{"formula": "H-decorated V_O near the interface between SiO2 and GaN(1-100)", "case": "depth in a-SiO2 = 0.7 Å, relative to interface 1", "xc": "HSE06", "remark": "one site in one model; the passivant doesn't stay bonded at the defect; its depth differs with its charge; this method missed its lab check", "Fermi-contact term A_iso for Ga-69, atom of highest spin density, q = +2 [MHz]": 3794.0}